Computed values

Calculations on Mg3Cu3S4Te2 (space group P3m1) with MACE-MPA-0 (machine-learned potential) yield an average volume per atom of 23 Å³ per atom. With r²SCAN, we obtain for Co4HfGa3 (space group Im-3m, #229) a formation enthalpy of -0.2 eV atom⁻¹.